DFT results

When the (100) surface of YbMn2Ge2 (space group I4/mmm) (3.9 Å film) is calculated with DFT (r2SCAN), the workfunction is 4.16 eV. When MgIrRhAl (space group No. 216) is calculated with mBEEF, the D(E) averaged from about 0.4 eV below to about 0.4 eV above EF is 0.290 states/eV per atom. We ran r2SCAN+SOC on an Os substitutional on Ru in RuSn2 (space group No. 140) (1 of 8 replaced) and found that its D(E) averaged from about 0.4 eV below to about 0.4 eV above EF is 0.622 states/eV per atom. When a (10-10)-cut slab of ordered TaW4.5Mo0.5 (roughly 8 Å in thickness, a {211} face of the cubic parent, outermost tungsten substituted with niobium) is calculated with DFT (PBEsol), the workfunction is 3.76 eV. We ran WC on the (100) surface plane of PbSe2 (lead diselenide) (space group No. 140) (film thickness 12.8 Å) (remark: doubtful: it includes the strain energy of another functional's geometry) and found that its E_surf is 0.41 J/m². We ran WC on the (100) surface of RhPt3 (space group I4/mmm) (9.7 Å film) (remark: doubtful: it includes the strain energy of another functional's geometry) and found that its E_surf is 2.51 J/m². When a neutral C vacancy in RbLaSiC4N8 (space group I-4) (30-atom cell) is calculated with hybrid DFT (HSE06), the calculated largest energy gap near the Fermi level is 2.572 eV, the calculated HOMO-LUMO energy gap ΔEHL is 2.572 eV, the total spin moment ms of the cell is 2 μ_B and the maximum local spin moment is 0.673 μ_B. When the (100) surface of CaCuSn (space group P4/nmm) (8.9 Å film) is calculated with hybrid DFT (HSE06) (remark: doubtful: it includes the strain energy of another functional's geometry), the E_surf is 0.85 J/m².